DFT results

TaNbO5 (space group Pm) / DFT-LDA / lattice constant a: 3.798 Å / lattice constant c: 6.714 Å / density: 6.308 g/cm³ / β of the conventional cell: 106.3 ° / longest distance from O to its first shell of neighbours: 2.221 Å